Computed values

PET-OMat-S (machine-learned potential) gives Ta<sub>2</sub>V<sub>3</sub>Cr (R-3m, rhombohedral) a lowest optical-branch frequency at the BZ center (negative for an imaginary mode) of 148.9 cm-1.
LAK predicts that MgZn4SeTe4 (R3m) (remark: doubtful: it includes the strain energy of another functional's geometry) has a formation energy per atom of -0.71 eV/atom.
r²SCAN gives B19 MoRh (strained +3% in shear between [100] and [001]) a lowest optical-branch frequency at the BZ center (negative for an imaginary mode) of 105.6 cm-1.
SOGGA predicts that Ti<sub>2</sub>Cr (Cmcm, orthorhombic) has a formation energy per atom of 0.06 eV/atom.
HSE06 predicts that CsNaAg2Te2 (P-3m1) has a formation energy per atom of -0.73 eV/atom.
HSEsol gives ordered In<sub>0.75</sub>Ga<sub>0.25</sub>P<sub>0.5</sub>Sb<sub>0.5</sub> (Cm, monoclinic) (P = 2 GPa) a theoretical band gap E<sub>g</sub> of 0.38 eV.
rSCAN predicts that B<sub>3</sub>PAsSb (Imm2, orthorhombic) (remark: doubtful: it includes the strain energy of another functional's geometry) has a formation energy per atom of 0.02 eV/atom.
HSE06 gives HfIrCuIn (F-43m) a c<sub>44</sub> of 80.39 GPa and a polycrystalline Poisson's ratio ν (Hill average) of 0.369.
GAM predicts that ordered In<sub>0.25</sub>Ga<sub>0.25</sub>Al<sub>0.5</sub>P (Cm, monoclinic) has an average ε<sub>∞</sub> of 8.205 and a directionally averaged long-wavelength refractive index of 2.864.
GGA-PBEsol predicts that YPt<sub>2</sub>Pd (P4/mmm, tetragonal) has an average DOS within approximately ±0.2 eV of the Fermi level of 0.744 states/eV per atom, an average v<sub>F</sub> of 3.740 10⁵ m/s, a polycrystalline shear modulus in the Voigt-Reuss-Hill approximation of 77.49 GPa, an E<sub>VRH</sub> of 203.2 GPa, a c<sub>11</sub> of 252.7 GPa and a c<sub>12</sub> of 144.9 GPa.
PET-OMAD-S (machine-learned potential) gives AlB<sub>3</sub>N<sub>4</sub> (P-43m, cubic) (ε_[111] = +3%, uniaxial) an E<sub>strain</sub> of 11.59 meV per atom and an applied uniaxial stress (σ > 0 for tension) of 17.53 GPa.
HSE06 predicts that BaZnSi (P-6m2) has a lowest optical-branch frequency at the BZ center (negative for an imaginary mode) of 98.87 cm-1.